Computed values

When yttrium- and niobium-codoped HfO$_{2}$, space group Pbcn (No. 60), cation-site fractions 6.25% Y and 6.25% Nb (lattice-matched to the polar phase's (001) plane under -2% biaxial strain, own minimum-energy orientation, cation disorder from a single Hf$_{28}$Y$_{2}$Nb$_{2}$O$_{64}$ SQS) is calculated with r²SCAN+rVV10, the mean atomic charge of Y from Bader analysis is 2.26 e, the mean atomic charge of Hf from Bader analysis is 2.73 e, the mean atomic charge of Nb from Bader analysis is 2.90 e and the mean atomic charge of O from Bader analysis is -1.36 e.